| formula | symmetry | method | result |
|---|---|---|---|
| Nd2O2(O2) | C2/m | DFT-r2SCAN | distance between nearest oxygen atoms 1.49 Å; Nd–O nearest-neighbor distance 2.35 Å |
| SrYAg10 | Pmmm | DFT-r2SCAN | distance between nearest silver atoms 2.76 Å; Y–Ag nearest-neighbor distance 3.14 Å; Sr–Ag nearest-neighbor distance 3.28 Å |
| thallium iron gold bromide TlFe2AuBr8 | P-1 | r2SCAN+U+rVV10 | Fe–Br nearest-neighbor distance 2.33 Å; Au–Br nearest-neighbor distance 2.43 Å; Tl–Br nearest-neighbor distance 3.25 Å |
| Ag6ThF12 | R-3 | DFT-r2SCAN | Ag–F nearest-neighbor distance 2.23 Å; Th–F nearest-neighbor distance 2.23 Å |
| Eu3(BH4)3(BO3) | Cmc21 | DFT-r2SCAN | H–B nearest-neighbor distance 1.22 Å; B–O nearest-neighbor distance 1.38 Å; Eu–O nearest-neighbor distance 2.43 Å |
| intermetallic Fe2PtAl | F-43m | DFT-r2SCAN | Fe–Al nearest-neighbor distance 2.57 Å; Fe–Pt nearest-neighbor distance 2.57 Å |
| intermetallic Rh2AuAl3 | P4/mmm | DFT-r2SCAN | Rh–Al nearest-neighbor distance 2.57 Å; Au–Al nearest-neighbor distance 2.76 Å |
| Hg2GeSe4 | I-4 | r2SCAN+rVV10 | Ge–Se nearest-neighbor distance 2.38 Å; Hg–Se nearest-neighbor distance 2.67 Å |
| NaPbRhF6 | P42nm | DFT-r2SCAN | Rh–F nearest-neighbor distance 1.99 Å; Na–F nearest-neighbor distance 2.31 Å; Pb–F nearest-neighbor distance 2.39 Å |
| cobalt gallium boride Co5GaB2 | Immm | DFT-r2SCAN | Co–B nearest-neighbor distance 2.03 Å; Co–Ga nearest-neighbor distance 2.48 Å |
| barium magnesium tungsten nitride Ba2MgWN4 | Pmmn | DFT-r2SCAN | W–N nearest-neighbor distance 1.86 Å; Mg–N nearest-neighbor distance 2.07 Å; Ba–N nearest-neighbor distance 2.69 Å |
| CuMnPa2O8 | P1 | DFT-r2SCAN | Mn–O nearest-neighbor distance 1.88 Å; Cu–O nearest-neighbor distance 1.92 Å; Pa–O nearest-neighbor distance 2.09 Å |